the CH3F/Mo(110) adsorption system was studied in RPBE//rev-vdW-DF2 (remark: the same calculation in rev-vdW-DF2 missed its lab check), where its ΔE_ads (negative for stable adsorption) equals 0.08 eV and its energy of formation from CH4(g), HF(g) and H2(g) equals 1.29 eV. Within RPBE-D3//r²SCAN+rVV10, Si(OEt)4 adsorbed on fluorinated α-Al2O3(0001), with 15.3 bridging F per nm² (undissociated, 0.73 molecules/nm²) (remark: not checked against measurements) is found to have a binding energy to the surface (negative if bound) of -0.67 eV. atomic F adsorbed on α-cristobalite SiO2(101) with 4.9 Si-CH3 per nm² (θ = 0.61 nm⁻²) was studied in r²SCAN+rVV10 (remark: not checked against measurements; at best metastable, as a reacted form is lower in r2SCAN+rVV10; a bond of the surface opens), where its binding energy to the surface (negative if bound) equals -0.82 eV and its adsorption energy relative to ½ F2 equals 0.04 eV. Within ωB97M-V//r²SCAN+rVV10, MeOH adsorbed on Ge(100)-(2×1), with one OH and one H on each dimer, and every OH on the same side of the row (undissociated, 0.78 molecules/nm²) (remark: not checked against measurements) is found to have a binding energy to the surface (negative if bound) of -0.73 eV. Within r²SCAN+rVV10, Mo(NMe2)4 adsorbed on Si(100)-(2×1), with one Cl on each dimer atom (undissociated, 0.85 molecules/nm²) (remark: not checked against measurements; the gap nearly closes, so it's sensitive to the cell and method) is found to have a binding energy to the surface (negative if bound) of -1.09 eV. the AlI3/Cu(111) adsorption system was studied in RPBE//rev-vdW-DF2 (remark: the same calculation in rev-vdW-DF2 missed its lab check), where its ΔE_ads (negative for stable adsorption) equals -0.95 eV and its formation energy referenced to solid Al and gas-phase HI and H2 equals -3.63 eV. CoCp(CO)2 adsorbed on chlorinated monoclinic HfO2(-111), with 2.3 terminal Cl and 6.9 bridging Cl per nm² (coverage 0.76 per nm², intact) was studied in ωB97M-V//r²SCAN+rVV10 (remark: not checked against measurements), where its binding energy to the surface (negative if bound) equals -0.63 eV. Within r²SCAN+rVV10, HF(ads) on diamond(111) with one C–H bond per topmost C atom (undissociated, 1.14 molecules/nm²) (remark: not checked against measurements) is found to have a binding energy to the surface (negative if bound) of -0.13 eV. acetic acid adsorbed on amorphous Si3N4 with 4.3 NH2 and 4.3 NH per nm² (undissociated, 0.86 molecules/nm²) was studied in r²SCAN+rVV10 (remark: not checked against measurements; one small patch, and a learned potential made the glass; the surface is metastable, as it has a lower form), where its binding energy to the surface (negative if bound) equals -1.02 eV. Within optB88-vdW//rev-vdW-DF2, Al(CH3)3 adsorbate on Al3Ta(110), Al-terminated (remark: the same calculation in rev-vdW-DF2 missed its lab check; some starts fell apart, so it may be short-lived) is found to have a ΔE_ads (negative for stable adsorption) of -1.12 eV and a formation energy referenced to solid Al and gas-phase CH4 and H2 of 0.70 eV. HfCl4 adsorbed on bare anatase TiO2(101) (coverage 0.86 per nm², intact) was studied in r²SCAN+rVV10 (remark: not checked against measurements), where its binding energy to the surface (negative if bound) equals -2.64 eV. Within RPBE//rev-vdW-DF2, RuO4* on Si-precovered Ru(0001), 11.8 Si nm⁻² (cell cross-section 1.02 nm^2) (remark: the same calculation in rev-vdW-DF2 missed its lab check on clean surfaces; it may split as it lands; the layer has a lower arrangement that the search missed) is found to have a ΔE_ads (negative for stable adsorption) of -6.96 eV. the Si-terminated TiSi(210) slab with CH3NH2 adsorbed (bulk axes b < c < a) was studied in rev-vdW-DF2 (remark: this method missed its lab check), where its ΔE_ads (negative for stable adsorption) equals -1.38 eV and its energy of formation from CH4(g), NH3(g) and H2(g) equals -0.34 eV. Within RPBE-D3//r²SCAN+rVV10, SiH2Cl2 on defective single-layer MoS2 (unsupported), with 1 in 16 S sites of the top S layer vacant (undissociated, 0.72 molecules/nm²) (remark: not checked against measurements) is found to have a binding energy to the surface (negative if bound) of -0.41 eV. Within rev-vdW-DF2, adsorbed SiCl3CH2CHCH2 on Co/Si-terminated CoSi(100) (remark: this method missed its lab check; an adsorbed state has a lower form, perhaps behind a barrier) is found to have a ΔE_ads (negative for stable adsorption) of -1.62 eV and a formation energy with CH4(g), SiH4(g), HCl(g) and H2(g) as reference species of -1.19 eV. CpH adsorbed on Mo/N-terminated β-Mo2N(001) was studied in optB88-vdW//rev-vdW-DF2 (remark: the same calculation in rev-vdW-DF2 missed its lab check), where its ΔE_ads (negative for stable adsorption) equals -2.61 eV and its ΔE_form (ref. CH4(g) and H2(g)) equals 3.36 eV.